First-principles data

Compound, Symmetry, Case, Method, Minimum acoustic wave modulus ρv_min² (14% shear strain) [GPa]
CoFe, Pm-3m, "in shear on (110) along [1-11], other stresses relaxed", PBEsol, 18.9